First-principles data

Ti4AgZn (P4/mmm)
functional: WC
density of states within about 0.4 eV of the Fermi level: 0.837 states/eV per atom

CaO3Zn2 (Immm)
functional: PBEsol+D3
mean electron mass: 0.28 electron masses

Mo2N4TaW (Amm2)
functional: PET-OMat-S (machine-learned potential)
transverse speed of sound in a polycrystal: 3.681 km/s
elastic Debye temperature: 560.4 K

Ca2O4Sn (Pbam)
functional: r2SCAN+D3(BJ)-ATM
lowest optical phonon at the zone centre (negative if imaginary): 108.1 cm⁻¹
mean electronic relative permittivity: 3.660
long-wavelength refractive index (mean over directions): 1.913

ordered Rb0.5K0.5CdAs (P-3m1)
functional: DFT-r2SCAN
remark: without LO-TO splitting
top optical phonon: 194 cm⁻¹

GaLuNi4 (F-43m)
functional: DFT-HSE06
lowest optical phonon at the zone centre (negative if imaginary): 98.82 cm⁻¹

V6Mo3TiCr2 (Immm)
functional: r2SCAN+rVV10
calculated band gap: 0.0 eV

Hf2In2N (R-3m), under an applied pressure of 8 GPa
functional: PET-OMAD-S (machine-learned potential)
remark: without LO-TO splitting
top optical phonon: 549 cm⁻¹

CdPb3Se2Te2 (R3m)
functional: DFT-PBEsol
lowest optical phonon at the zone centre (negative if imaginary): 39.91 cm⁻¹
mean lattice thermal conductivity at 300 K: 0.828 W/(m K)
lattice thermal conductivity across the c axis at 300 K: 0.789 W/(m K)
lattice thermal conductivity along the c axis at 300 K: 0.905 W/(m K)
mean lattice thermal conductivity at 300 K with a single isotope of each element: 0.828 W/(m K)

ordered Al0.5Ga0.5P (Pmn21)
functional: r2SCAN+D3(BJ)
volume: 21 Å³ per atom

CaIn2O6Sn (R3), under an applied pressure of 3 GPa
functional: HISS
calculated band gap: 4.6 eV

InTi3 (I4/mmm)
functional: DFT-r2SCAN
resistivity from phonons at 300 K (in the basal plane): 28.91 μΩ cm
resistivity from phonons at 300 K (along c): 91.64 μΩ cm
electron-phonon coupling constant λ: 0.348
electrons' mean free path at 300 K: 4.471 nm